Calculated properties

Calculations on the gas-phase reaction HfCl3(NEt2) → HfHCl3 + EtN=CHMe with CCSD(T)//PBE0-D3(BJ) (remark: not checked against measurements) yield a reaction enthalpy at 298 K of 217.1 kJ/mol.

Calculations on the gas-phase reaction RuF3 + SiH4 → RuHF2 + SiH3F with ωB97M-V//PBE0-D3(BJ) (remark: not checked against measurements) yield a reaction enthalpy at 298 K of -159.5 kJ/mol, a Gibbs energy of reaction at 298 K and 1 bar of -162 kJ/mol, a Gibbs energy of reaction at 500 K and 1 bar of -163 kJ/mol and a Gibbs energy of reaction at 700 K and 1 bar of -165 kJ/mol.

Calculations on the reaction of BCl3 with Si2H6 to form BCl2SiH3 and SiH3Cl in the gas phase with r2SCAN-D4//ωB97X-D3(BJ) (remark: not checked against measurements) yield a reaction enthalpy at 298 K of 7.9 kJ/mol.

Calculations on TiBr4 + SiF2 → Ti(SiBrF2)Br3 (insertion, gas phase) with CCSD(T)//ωB97X-D3(BJ) (remark: the same calculation in ωB97M-V missed its lab check on transition metals' reaction enthalpies) yield a reaction enthalpy at 298 K of -55.9 kJ/mol.

Calculations on the gas-phase reaction Al(iPr-amd)(C2H5)2 → Al(iPr-amd) + CH3CH2CH2CH3 (iPr-amd: N,N'-diisopropylacetamidinate) with rev-vdW-DF2//PBE0-D3(BJ) (remark: not checked against measurements) yield a reaction enthalpy at 298 K of 142.0 kJ/mol.

With ωB97M(2)//PBE0-D3(BJ), we obtain for the gas-phase reaction Al(Me-amd)(CH3)2 → AlH(CH3)2 + CH3NC(CH3)NCH2 (Me-amd: N,N'-dimethylacetamidinate) (remark: the same calculation in ωB97M-V missed its lab check) a reaction enthalpy at 298 K of 314.2 kJ/mol.

With CCSD(T)//PBE0-D3(BJ), we obtain for the gas-phase reaction Sn(NMe2)4 + H2S → Sn(NMe2)3(SH) + HNMe2 (remark: not checked against measurements) a reaction enthalpy at 298 K of -58.0 kJ/mol.

Calculations on the gas-phase reaction InMe2(dmp) + HF → InMeF(dmp) + CH4 (dmp: 3-dimethylaminopropyl) with CCSD(T)//PBE0-D3(BJ) (remark: not checked against measurements) yield a reaction enthalpy at 298 K of -122.3 kJ/mol.

Calculations on the exchange reaction MoO2Cl2(g) + SiH2I2(g) → MoO2ClI(g) + SiH2ClI(g) with PBE0-D3(BJ)//ωB97X-D3(BJ) (remark: not checked against measurements) yield a reaction enthalpy at 298 K of -12.3 kJ/mol.

Calculations on the gas-phase oxidative addition Co(CO)2(NO) + CH3CH2I → Co(C2H5)I(CO)2(NO) with PW6B95-D3(BJ)//ωB97X-D3(BJ) (remark: the same calculation in ωB97M-V missed its lab check on transition metals' reaction enthalpies; spin-contaminated; the path may end in a higher isomer of the product) yield a reaction enthalpy at 298 K of -44.4 kJ/mol.

Calculations on the gas-phase reaction Ru(MeCp)2 → Ru(cyclo[C(CH2)CHCHCHCH])(MeCp) + H with CCSD(T)//PBE0-D3(BJ) (remark: not checked against measurements) yield a reaction enthalpy at 298 K of 385.9 kJ/mol.

Calculations on the gas-phase reaction Ru(tmm)(CO)2 + SiH(OSiH3)3 → RuH(Si(OSiH3)3)(tmm)(CO)2 (second reactant: a molecular model of a hydride; surface modeled: silica; tmm: trimethylenemethane) with PW6B95-D3(BJ)//ωB97X-D3(BJ) (remark: not checked against measurements; a species has a lower, rearranged form; the bond is only partly broken in the product) yield a reaction enthalpy at 298 K of -115.0 kJ/mol.